With PBE+D3(BJ), we obtain for 1T-SnSe2 in P-3m1 (+1.5% shear strain between [1-100] and [11-20]) (remark: without LO-TO splitting) a highest zone-center phonon of 240 cm-1.